First-principles data

We ran PBE on the $\mathrm{Va_{Na}}$[0] defect in Na$_{2}$CaOF$_{2}$ (P4/mmm, tetragonal) (supercell of 24 atoms) and found that its mean outward shift of the defect site's first shell of neighbours is 0.117 Å and its largest shift of a host atom is 0.163 Å.